First-principles data

vacant N site near the junction of Si3N4 with the (111) surface of Si, layer: amorphous Si3N4, distance from interface 2: 5.1 Å, bonded atoms: 3 Si by TASK (remark: one site in one model; shallow levels aren't counted) => ground-state charge state in the p-type limit (E_F at the Si VBM) 1 e, most stable charge state for a Fermi level at the Si conduction-band edge -1 e
SiO2 on (001)-oriented Si (structure model 4), Si dangling bond (backed by three Si, a centre of the Pb family) near the interface, 1.3 Å deep in Si, measured from interface 1 by HSE06 (remark: one site in one model; shallow levels aren't counted) => ground-state charge state in the p-type limit (E_F at the Si VBM) 0.00 e, most stable charge state for a Fermi level at the Si conduction-band edge -1 e
a Si dangling bond (backed by three Si) near the interface of La-doped HfO2/SiO2 on Si(001), 0.7 Å into the Si from interface 4, the lower (001) face of Si against SiO2 by HISS (remark: one site in one model; shallow levels aren't counted) => ground-state charge state in the p-type limit (E_F at the Si VBM) 1 e, most stable charge state for a Fermi level at the Si conduction-band edge -1 e
interstitial H in the Si4O5N2/Si(001) interface region, 2.4 Å into Si, measured from interface 1, 2 Si bonds (q = +1), 1 Si bonds (q = -1) by HSE06 (remark: one site in one model; shallow levels aren't counted; its depth differs with its charge) => ground-state charge state in the p-type limit (E_F at the Si VBM) 1 e, most stable charge state for a Fermi level at the Si conduction-band edge -1 e